| formula | space group | method | largest local d moment surviving at long times in the paramagnet [μ_B] | instantaneous d-shell moment (maximum over sites) [μ_B] | quasiparticle mass enhancement 1/Z |
|---|---|---|---|---|---|
| A15 Nb3Pt | Pm-3n | PBEsol+DMFT | 0.150 | 1.738 | 1.126 |